| Formula | Symmetry | Case | Method | Remark | Valence band maximum below the vacuum level [eV] |
|---|---|---|---|---|---|
| BaCO3 | R3m | (11-20) surface, 5.4 Å film | DFT-PBE | - | 5.3 |
| ZnTiSb₂ | R3m | atomically thin sheet, 3 layers | optB88-vdW | doubtful | 4.5 |